Task: estimate the r2SCAN result for TaTi3Si4 (Pmmm, orthorhombic) (at 3 GPa).
Answer: lattice parameter a 3.558 Å, b 4.322 Å, lattice parameter c 7.536 Å, theoretical density 6.260 g/cm3, avg. NN distance rNN 2.584 Å and minimum first-shell distance around Ta 2.616 Å

Task: estimate the HSE06@PBE result for BaCdF2Cl2 (R-3m, rhombohedral).
Answer: calculated minimum direct band gap 5.083 eV

Q: What does PBE give for a 2D sheet of PbSnO2?
A: The lowest optical-branch frequency at the BZ center (negative for an imaginary mode) is 89.80 cm-1.

Task: estimate the PBE result for BaCaTi2O6 (Imm2, orthorhombic).
Answer: calculated minimum direct band gap 2.522 eV